Computed values

| Compound | Symmetry | Functional | Remark | Alloy formation enthalpy from the Cmcm parent compounds BaCaZnSe3 and BaMgZnSe3 [meV per atom] |
|---|---|---|---|---|
| Ba2CaMgZn2Se6 | C2/m | PET-OMat-S (machine-learned potential) | doubtful: the cell and its end members may not have kept one structure | -0.286 |